{"compound": "near-interface V_O in a Hf0.5Zr0.5O2/SiO2/Si(001) heterostructure", "system": "2.3 Å into the amorphous SiO2 from interface 3, the second interface of SiO2 with Hf0.5Zr0.5O2, at a site bonded to 2 Si", "method": "r2SCAN", "remark": "one site in one model; a metastable level in HSE06; includes a wider rearrangement of the stack; not converged with the cell's size; the same calculation in HSE06 missed its lab check", "defect level (+2/+1) above E_V of silicon [eV]": 0.45}